First-principles data

Formula & Space group & Theory & Result \\
\hline
barium aluminum niobate & #123 & GGA-PBEsol & modulus of rigidity (Hill average) 110.4 GPa; E_VRH 271.9 GPa; polycrystalline Poisson's ratio ν (Hill average) 0.232; speed of sound (longitudinal, polycrystalline) 7.014 km s⁻¹; polycrystalline shear wave velocity 4.146 km s⁻¹ \\
RbZnP & #194 & PET-OMat-S (machine-learned potential) & modulus of rigidity (Hill average) 22.53 GPa; E_VRH 55.54 GPa; elastic constant C11 99.37 GPa; elastic constant C12 29.27 GPa; elastic constant C13 8.51 GPa; elastic constant C33 47.66 GPa \\
Sn2BiSbS5 & #160 & rVV10 & modulus of rigidity (Hill average) 14.79 GPa; E_VRH 39.11 GPa; elastic constant C11 69.56 GPa; elastic constant C12 34.10 GPa; elastic constant C13 25.78 GPa; elastic constant C33 38.82 GPa \\
Cd2SeTe & P3m1 & PET-OMAD-S (machine-learned potential) & modulus of rigidity (Hill average) 13.36 GPa; E_VRH 36.45 GPa; elastic constant C11 62.36 GPa; elastic constant C12 37.48 GPa; elastic constant C13 31.98 GPa; elastic constant C33 73.46 GPa \\
Sc2RhPd & #123 & MACE-MPA-0 (machine-learned potential) & modulus of rigidity (Hill average) 41.80 GPa; E_VRH 112.0 GPa; elastic constant C11 170.6 GPa; elastic constant C12 89.40 GPa; elastic constant C13 93.95 GPa; elastic constant C33 155.6 GPa \\
TiGe3Te8 & #3 & MACE-MPA-0 (machine-learned potential) & modulus of rigidity (Hill average) 9.79 GPa; E_VRH 26.61 GPa; max. Γ phonon freq. (computed cell) 173.7 cm^-1; polycrystalline Poisson's ratio ν (Hill average) 0.359; speed of sound (longitudinal, polycrystalline) 2.734 km s⁻¹; polycrystalline shear wave velocity 1.281 km s⁻¹ \\
Zr3ScAg4Ga4 & C2/m & PET-OMat-S (machine-learned potential) & modulus of rigidity (Hill average) 41.03 GPa; E_VRH 107.5 GPa; max. Γ phonon freq. (computed cell) 224.7 cm^-1; energy of mixing ΔE_mix (reference states: ScAgGa and ZrAgGa, both in space group P63/mmc) 0.877 meV/atom; polycrystalline Poisson's ratio ν (Hill average) 0.310; speed of sound (longitudinal, polycrystalline) 4.411 km s⁻¹ \\
Zn2Pt5Cu & #139 & GGA-PBEsol & modulus of rigidity (Hill average) 80.69 GPa; E_VRH 216.8 GPa; elastic constant C11 367.8 GPa; elastic constant C12 135.1 GPa; elastic constant C13 197.5 GPa; elastic constant C33 284.1 GPa \\
La3YO4Br2I2 & #107 & SevenNet-l3i5+D3(BJ) (machine-learned potential) & modulus of rigidity (Hill average) 20.32 GPa; E_VRH 50.18 GPa; max. Γ phonon freq. (computed cell) 539.5 cm^-1; energy of mixing ΔE_mix (reference states: Y2O2BrI and La2O2BrI, both in space group P4mm) 5.434 meV/atom; polycrystalline Poisson's ratio ν (Hill average) 0.234 \\
BaRhAl4Si2 & #123 & PET-OMat-S (machine-learned potential) & modulus of rigidity (Hill average) 51.46 GPa; E_VRH 127.9 GPa; elastic constant C11 148.4 GPa; elastic constant C12 45.19 GPa; elastic constant C13 57.60 GPa; elastic constant C33 129.6 GPa \\
Hf2N2Se & #194 & PET-OMat-S (machine-learned potential) & modulus of rigidity (Hill average) 75.63 GPa; E_VRH 196.5 GPa; energy relative to the P-3m1 phase -19.81 meV/atom; polycrystalline Poisson's ratio ν (Hill average) 0.299; speed of sound (longitudinal, polycrystalline) 5.076 km s⁻¹; polycrystalline shear wave velocity 2.718 km s⁻¹ \\
Ca3ZnAg2 & #123 & PET-MAD-S 1.6 (machine-learned potential) & modulus of rigidity (Hill average) 20.16 GPa; E_VRH 51.99 GPa; elastic constant C11 61.00 GPa; elastic constant C12 30.47 GPa; elastic constant C13 31.52 GPa; elastic constant C33 60.90 GPa \\